Computed values

We ran HSE06 on a 2D sheet of GaIn3Se2Te2 (remark: doubtful: it includes the strain energy of another functional's geometry) and found that its E_mix (reference: In3GaSe4 and In3GaTe4 sheets of the same type) is 16.15 meV/atom.